compound  space group  system  method  ⟨d(C–N)⟩ over 3 N neighbors of the defect C [Å]
β-Si3N4  P6_3/m, #176  C at an interstitial site, defect charge +3, Cs point symmetry  PBEsol at r2SCAN's lattice  1.431